With r2SCAN, we obtain for GaIn2Mg6 in P-62m an intraband plasma frequency of 5.31 eV, a Fermi-surface rms average of vF of 8.75 ×10⁵ m/s, a resistivity–mean free path product (ρλ) of 16.6 ×10⁻¹⁶ Ω m², a minimum unscreened plasma frequency of 3.96 eV, a Drude plasma energy (maximum over directions) of 7.30 eV and a best-axis ρλ of 10.0 ×10⁻¹⁶ Ω m².